Calculated properties

HSE06 hybrid DFT run on corundum (Al₂O₃), Ge(Al)-C(Al), charge +1, spin 1/2, about C3 symmetry, nucleus: Al with 6 O at 1.88 to 1.96 Å, 2.75 Å from the atom with the most spin finished: ²⁷Al C_Q = 1.84 MHz, η_EFG = 0.00, N↑ − N↓ in the atom's Voronoi cell = 0.011 electrons, local s-channel spin population (PAW-sphere projection) = -0.001 electrons, d contribution to the site's PAW-sphere spin magnetisation = 0.002 electrons
r2SCAN on HSE06 geometries run on AlN, Vac(N)-Ge(Al), charge -1, spin 1/2, about Cs symmetry, nucleus: Al with 4 N at 1.86 to 1.90 Å, 5.27 Å from the atom with the most spin, mean of 2 alike (remark: this charge is never the stable one; the sign means little, as η is near 1) finished: ²⁷Al C_Q = 2.24 MHz